Calculated properties

W4Rh5Zn (P4/mmm) by PET-MAD-S 1.6 (machine-learned potential) => lowest optical-branch frequency at the BZ center (negative for an imaginary mode) 49.62 cm⁻¹
Cd₂RaSb₂ (P3̄m1, #164) by PET-MAD-S 1.6 (machine-learned potential) => lowest optical-branch frequency at the BZ center (negative for an imaginary mode) 43.11 cm⁻¹
Al₄RhYGe₂ (R3̄m, #166) by DFT-PBEsol => lowest optical-branch frequency at the BZ center (negative for an imaginary mode) 88.60 cm⁻¹
Sc₄BBr₃Cl₂ (C2/m, #12) by MACE-MPA-0 (machine-learned potential) => lowest optical-branch frequency at the BZ center (negative for an imaginary mode) 60.66 cm⁻¹
In3BiSe (P21/m) by PET-MAD-S 1.6 (machine-learned potential) => lowest optical-branch frequency at the BZ center (negative for an imaginary mode) 18.51 cm⁻¹
ZnMoZrHf (P4mm, #99) by MACE-MPA-0 (machine-learned potential) => lowest optical-branch frequency at the BZ center (negative for an imaginary mode) 76.92 cm⁻¹
NiY₂N₂ (I4/mmm, #139) by DFT-PBEsol => lowest optical-branch frequency at the BZ center (negative for an imaginary mode) 155.4 cm⁻¹
BaMoF6 (R-3) by DFT-PBEsol => lowest optical-branch frequency at the BZ center (negative for an imaginary mode) 19.96 cm⁻¹
InMo₄GeC₂ (P6̄m2, #187) by PET-OMat-S (machine-learned potential) => lowest optical-branch frequency at the BZ center (negative for an imaginary mode) 72.83 cm⁻¹
Co₂Fe₇ (P3̄m1, #164) by PET-OMat-S (machine-learned potential) => lowest optical-branch frequency at the BZ center (negative for an imaginary mode) 141.8 cm⁻¹
WTl₂Br₆ (I4/m, #87) by PET-OMAD-S (machine-learned potential) => lowest optical-branch frequency at the BZ center (negative for an imaginary mode) 20.64 cm⁻¹
GaRh₆Sc₅ (Immm, #71) by DFT-PBEsol => lowest optical-branch frequency at the BZ center (negative for an imaginary mode) 116.1 cm⁻¹
Cd₅S₃SeTe (Imm2, #44) by DFT-PBEsol => lowest optical-branch frequency at the BZ center (negative for an imaginary mode) 29.31 cm⁻¹
Zr2MoGe6 (C222) by DFT-PBEsol => lowest optical-branch frequency at the BZ center (negative for an imaginary mode) 91.37 cm⁻¹
Pd₅Pt₂ (C2/m, #12) by EAM (force field) => lowest optical-branch frequency at the BZ center (negative for an imaginary mode) 90.05 cm⁻¹
Zn₃Ir₂Ti₃ (P6̄2m, #189) by MACE-MPA-0 (machine-learned potential) => lowest optical-branch frequency at the BZ center (negative for an imaginary mode) 67.10 cm⁻¹
Ga₂CuPtCa (I4̄m2, #119) by DFT-PBEsol => lowest optical-branch frequency at the BZ center (negative for an imaginary mode) 68.78 cm⁻¹
PbBa₂F₆ (Immm, #71) by PET-MAD-S 1.6 (machine-learned potential) => lowest optical-branch frequency at the BZ center (negative for an imaginary mode) 32.45 cm⁻¹
ZnZr₂N (Cmcm, #63) by DFT-PBEsol => lowest optical-branch frequency at the BZ center (negative for an imaginary mode) 103.9 cm⁻¹
Mo₃Ta₂Ti (P4/mmm, #123) by PET-OMat-S (machine-learned potential) => lowest optical-branch frequency at the BZ center (negative for an imaginary mode) 57.99 cm⁻¹
Mo₅Ta₃ (I4/mmm, #139) by DFT-PBEsol => lowest optical-branch frequency at the BZ center (negative for an imaginary mode) 115.7 cm⁻¹
AgPdPtB (R3m, #160) by DFT-PBEsol => lowest optical-branch frequency at the BZ center (negative for an imaginary mode) 71.19 cm⁻¹
Hf4AlP (P4/mcc) by PET-OMAD-S (machine-learned potential) => lowest optical-branch frequency at the BZ center (negative for an imaginary mode) 74.63 cm⁻¹
PtMg₄Si₂ (R3̄m, #166) by PET-MAD-S 1.6 (machine-learned potential) => lowest optical-branch frequency at the BZ center (negative for an imaginary mode) 86.78 cm⁻¹
CoWGe (P6̄2m, #189) by MACE-MPA-0 (machine-learned potential) => lowest optical-branch frequency at the BZ center (negative for an imaginary mode) 29.97 cm⁻¹
Zn₃NbTi₂ (P4/mmm, #123) by PET-MAD-S 1.6 (machine-learned potential) => lowest optical-branch frequency at the BZ center (negative for an imaginary mode) 99.11 cm⁻¹
V₂TiSe₆ (C2/m, #12) by rVV10 => lowest optical-branch frequency at the BZ center (negative for an imaginary mode) 72.50 cm⁻¹
CrMn2Si (P4/mmm) by DFT-PBEsol => lowest optical-branch frequency at the BZ center (negative for an imaginary mode) 164.2 cm⁻¹
PtNbGe (P2₁/m, #11) by MACE-MPA-0 (machine-learned potential) => lowest optical-branch frequency at the BZ center (negative for an imaginary mode) 53.98 cm⁻¹
SnTiZr (P4/nmm, #129) by DFT-PBEsol => lowest optical-branch frequency at the BZ center (negative for an imaginary mode) 83.79 cm⁻¹
K2MnH6 (Fm-3m) by DFT-PBEsol => lowest optical-branch frequency at the BZ center (negative for an imaginary mode) 112.5 cm⁻¹
Al₆Ni₃Pt (P3m1, #156) by MACE-MPA-0 (machine-learned potential) => lowest optical-branch frequency at the BZ center (negative for an imaginary mode) 87.67 cm⁻¹